Simulation summary

* InGaZnO4 in P2/m, Al on Zn's site next to a vacancy of Zn, Ga and Zn ordered in rows, charge 0, spin 1/2, about C1 symmetry, nucleus: Ga with 4 O at 1.87 to 1.88 Å, 2.36 Å from the atom with the most spin: HSE06 (remark: this charge is never the stable one; the isotropic part lacks core polarization) ⁶⁹Ga A-tensor eigenvalue of least magnitude -66.8 MHz, intermediate-magnitude principal value of the ⁶⁹Ga hyperfine tensor -69.6 MHz, ⁶⁹Ga principal hyperfine coupling constant (largest in magnitude) -71.4 MHz
* GaN, pair made of boron at the gallium position and boron at the gallium position, charge +1, spin 1/2, about C1 symmetry, nucleus: Ga with 4 N at 1.94 to 2.00 Å, 3.26 Å from the atom with the most spin: HSE06 (remark: the isotropic part lacks core polarization) ⁶⁹Ga A-tensor eigenvalue of least magnitude -7.94 MHz, intermediate-magnitude principal value of the ⁶⁹Ga hyperfine tensor -9.54 MHz, ⁶⁹Ga principal hyperfine coupling constant (largest in magnitude) -10.3 MHz
* β-Ga2O3 in C2/m, Mn on Ga's site, charge +1, spin 3/2, on the Ga site with 6 O at a mean 2.00 Å, about Cs symmetry, nucleus: Ga with 6 O at 1.92 to 2.13 Å, 3.06 Å from the atom with the most spin, mean of 2 alike: HSE06 (remark: the isotropic part lacks core polarization) ⁶⁹Ga A-tensor eigenvalue of least magnitude 16.5 MHz, intermediate-magnitude principal value of the ⁶⁹Ga hyperfine tensor 16.8 MHz, ⁶⁹Ga principal hyperfine coupling constant (largest in magnitude) 20.2 MHz
* zinc-blende GaAs in F-43m, N on As's site next to a vacancy of As, charge 0, spin 1/2, about C1 symmetry, nucleus: Ga with 4 As at 2.45 to 2.46 Å, 4.09 Å from the atom with the most spin: HSE06 (remark: this charge is never the stable one; the isotropic part lacks core polarization) ⁶⁹Ga A-tensor eigenvalue of least magnitude 81.9 MHz, intermediate-magnitude principal value of the ⁶⁹Ga hyperfine tensor 83.6 MHz, ⁶⁹Ga principal hyperfine coupling constant (largest in magnitude) 97.8 MHz